[r²SCAN] rhombohedral ordered Sn₀.₁₂₅Si₀.₈₇₅C (space group R3m), biaxial ε_∥ = +1%, (0001) plane: electron effective mass = 0.53 m_e
[GGA-PBEsol] monoclinic AgTaO₃ (space group C2/m), P = 3 GPa: electron effective mass = 0.50 m_e
[r²SCAN] orthorhombic Au₂CdGeS₄ (space group Pmn2₁): electron effective mass = 0.49 m_e
[GGA-PBEsol] monoclinic K₂Ti₄O₉ (space group C2/m), uniaxially strained by +2.4% along [010], zero transverse strain (remark: doubtful): electron effective mass = 2.76 m_e
[LDA] tetragonal Mg₂AgAlTe₄ (space group I-42m): electron effective mass = 0.13 m_e
[r2SCAN+D4] C10H24Cu2N4O8 (space group P-1), at 2 GPa (remark: not the ground state; doubtful): electron effective mass = 4.76 m_e
[rev-vdW-DF2] rhombohedral ordered Hf₀.₇₅Zr₀.₂₅S₂ (space group R-3m), +3.6% [1-100] uniaxial strain: electron effective mass = 0.45 m_e
[r2SCAN+D3(BJ)] monoclinic C₆H₆IN (space group P2₁/m) (remark: doubtful): electron effective mass = 4.83 m_e
[r²SCAN] rhombohedral ordered SrSi₀.₅Ge₀.₅H₆ (space group R-3m): electron effective mass = 0.32 m_e
[rMGGAC] rhombohedral RbLaO₂ (space group R-3m): electron effective mass = 0.68 m_e
[TPSS] orthorhombic ScOF (space group Pmmn) (remark: doubtful): electron effective mass = 1.84 m_e
[r²SCAN] CsKTeSe (space group P3m1), on the lattice of CsRbTeSe: electron effective mass = 0.34 m_e
[HISS] monoclinic LaYO₃ (space group P2/c): electron effective mass = 1.40 m_e
[HSE] rhombohedral Rb₂CaSe₂O₈ (space group R-3m), biaxial ε_∥ = -1.5%, (0001) plane: electron effective mass = 0.48 m_e
[WC] CuSnCl3 (space group Pm): electron effective mass = 0.61 m_e
[WC] tetragonal SrTaNO₂ (space group P4mm): electron effective mass = 0.47 m_e
[r²SCAN] orthorhombic Y₅N₃O₃ (space group Pmm2): electron effective mass = 0.49 m_e
[HSE] orthorhombic CsGaTe₂ (space group Ama2), [100]–[001] shear strain: +2.25%: electron effective mass = 0.74 m_e
[mBEEF] orthorhombic KAsS₃ (space group Immm): electron effective mass = 1.19 m_e
[r2SCAN+rVV10] orthorhombic ordered Ga₀.₈Al₀.₂P₀.₄As₀.₆ (space group Imm2): electron effective mass = 0.35 m_e
[mTASK] monoclinic Ga₄Al₂N₅P (space group Cm): electron effective mass = 0.21 m_e
[r2SCAN+D3(BJ)] trigonal Cd₃SiS₂F₆ (space group P-3m1): electron effective mass = 0.41 m_e
[WC] PbSb2O6 (space group P-31m), at 7.5 GPa: electron effective mass = 0.45 m_e
[GGA-PBEsol] CdI₂, two-dimensional crystal: electron effective mass = 0.45 m_e